DFT results

rhombohedral gadolinium oxyfluoride was studied in r2SCAN, where its avg. Bader charge (Gd) equals 2.22 e, its avg. Bader charge (O) equals -1.38 e and its avg. Bader charge (F) equals -0.84 e. the scandium zirconium nitride ScZrN$_2$ in P4/mmm was studied in r2SCAN, where its Im ε$_{inter}$ at ħω = 0.5 eV equals 0.73, its Im ε$_{inter}$ at ħω = 0.75 eV equals 0.20, its Im ε$_{inter}$ at ħω = 1 eV equals 0.10, its Im ε$_{inter}$ at ħω = 1.25 eV equals 1.4, its Im ε$_{inter}$ at ħω = 1.5 eV equals 1.6 and its Im ε$_{inter}$ at ħω = 2 eV equals 0.30. Within r2SCAN, the Ba-Ca-Pt-Zn compound BaCaPt$_2$Zn$_2$ in P-3m1 is found to have an average Bader volume per Ba atom of 27.2 Å³, an average Bader volume per Ca atom of 13.1 Å³, an average Bader volume per Pt atom of 31.2 Å³ and an average Bader volume per Zn atom of 17.9 Å³. Within r2SCAN, CaCuTeF in P4/nmm is found to have an ab-plane effective electron mass of 1.2 m₀ and an electron effective mass along c of 0.99 m₀. Within r2SCAN+rVV10, C$_5$H$_{10}$CuO$_6$ in P2$_1$ is found to have a first-neighbor distance r(H–O) of 0.96 Å, a first-neighbor distance r(H–C) of 1.09 Å, a first-neighbor distance r(C–O) of 1.25 Å, a distance between nearest carbon atoms of 1.52 Å and a first-neighbor distance r(Cu–O) of 1.93 Å. Within r2SCAN, the Sc-In-Al compound Sc$_2$InAl$_2$ in Cmmm is found to have an ε$_1$ at 633 nm of 2.0 and an imaginary part of the dielectric constant at a wavelength of 633 nm of 21. Within r2SCAN, HfTaMo in Imma is found to have an avg. Bader charge (Hf) of 1.29 e, an avg. Bader charge (Ta) of -0.27 e and an avg. Bader charge (Mo) of -1.02 e. Ni$_2$O(SO$_4$) in I4$_1$/amd was studied in r2SCAN+U, where its nickel 3d occupation number per atom equals 8.2, its occupied Ni 3d band center relative to the valence band maximum equals -3.34 eV, its sulfur 3p occupation number per atom equals 1.2, its occupied S 3p band center relative to the valence band maximum equals -8.45 eV, its oxygen 2p occupation number per atom equals 5.0 and its occupied O 2p band center relative to the valence band maximum equals -4.62 eV. AlVO4 in C2221 was studied in GW (G0W0 from r2SCAN), where its calculated E$_g$^dir equals 6.49 eV, its Z factor at the valence band edge equals 0.75 and its QP weight at the CBM equals 0.75. the Nb-Al compound NbAl in P4/mmm was studied in r2SCAN, where its intensity reflection coefficient at 450 nm equals 45 %, its intensity reflection coefficient at 550 nm equals 54 %, its intensity reflection coefficient at 633 nm equals 58 % and its intensity reflection coefficient at 650 nm equals 59 %. the rubidium lithium iron selenide RbLiFeSe$_2$ in I-4m2 was studied in r2SCAN, where its effective mass of electrons equals 15.00 m₀. Within r2SCAN+U+rVV10, K$_2$Fe$_2$O(C$_2$O$_4$)$_2$Cl$_2$·4H$_2$O in Fdd2 is found to have an electron effective mass for density of states calculations of 31 m₀, a CB effective density of states at room temperature of 4.2e+21 per cm³, a separation between the lowest conduction band and the next one of the same spin of 0.00 eV, a hole effective mass of 7.9 m₀, a hole density-of-states effective mass of 6.3 m₀ and an effective valence band density of states (300 K) of 4e+20 per cm³. ZrTaRu2 in P4/mmm was studied in r2SCAN, where its Im ε$_{inter}$ at ħω = 3 eV equals 24 and its Im ε$_{inter}$ at ħω = 5 eV equals 15. the Sr-Ni-Zn compound SrNiZn$_2$ in Cmcm was studied in r2SCAN, where its lightness (L*) equals 81, its a* value equals -1, its CIE b* equals 6 and its CIELAB chroma C* equals 6. EuAlF5 in Immm was studied in r2SCAN, where its volume per atom equals 15.0 A^3/atom. Within r2SCAN+rVV10 shifted to the HSE06 gap, C16H4N4Cl4 in P-1 is found to have a calculated optical absorption onset relative to E$_g$ of 0.03 eV, a threshold energy for direct absorption of 10 per micrometer of 2.30 eV, an α$_{dir}$(589 nm) of 0.00 per μm and a η$_{max}$ of an ideal 0.5 μm thick solar cell (direct transitions only) of 16.7 %.